Simulation summary

crystal & space group & case & theory & remark & result \\
\hline
monoclinic YWO₄ (010) surface & C2/c & slab thickness = 10.9 Å & r2SCAN & - & density of electronic states g(E) within roughly 0.2 eV on either side of the Fermi level 0.481 states/eV per atom \\
tetragonal ThZn₄ & I4/mmm & Al on the Zn site (4-fold site), 1 in every 20 substituted & r2SCAN & - & density of electronic states g(E) within roughly 0.4 eV on either side of the Fermi level 0.466 states/eV per atom \\
tetragonal Ba₃LaAu₄ & P4/mmm & neutral antisite Au on the La sublattice, supercell size: 32 atoms, reference: pure elements & PET-OMat-S (machine-learned potential) & - & formation energy E_f 1.3 eV \\
MgCu2Zn4 & R-3m & (0001) surface, 18.5 Å film & HSE06 & - & density of electronic states g(E) within roughly 0.2 eV on either side of the Fermi level 0.229 states/eV per atom \\
Ba₂InPbP & - & (010)-oriented film, slab thickness of about 10 Å, indexed in the ordered cell, In atoms nearest the surface replaced with Ga & r2SCAN & - & ionization energy 3.1 eV \\
orthorhombic Ti₃CN₂ (010) surface & Cmcm & slab thickness = 12.7 Å & HSE06 & - & density of electronic states g(E) within roughly 0.2 eV on either side of the Fermi level 0.284 states/eV per atom \\
orthorhombic Ca₃ZnPS₂Cl & Immm & - & PBEsol & doubtful: the cell and its end members may not have kept one structure & energy relative to the composition-weighted average of Ca₄PS₂Cl and Zn₄PS₂Cl in their I4/mmm forms 56.91 meV/atom \\
tetragonal Ba₂Ti₅O₉ & P4/mmm & Sr on the Ba site, 1 in every 4 substituted & MS0 & doubtful: it includes the strain energy of another functional's geometry & ΔE_sub 0.0 eV \\
Ge5Si & C2/m & (001) surface, 10.2 Å film, hydrogen-capped & HSEsol & - & ionization energy 5.0 eV \\
tetragonal BaPdSi₃ (100) surface & I4mm & slab thickness = 4.4 Å & r2SCAN & - & density of electronic states g(E) within roughly 0.2 eV on either side of the Fermi level 0.503 states/eV per atom \\
monoclinic InTaO₄ (001) surface & C2/m & slab thickness = 6.6 Å & r2SCAN & - & E_surf 1.2 J/m2 \\
monoclinic Y₂PtSi (001) surface & P2₁/m & slab thickness = 21.9 Å & r2SCAN & - & E_surf 1.3 J/m2 \\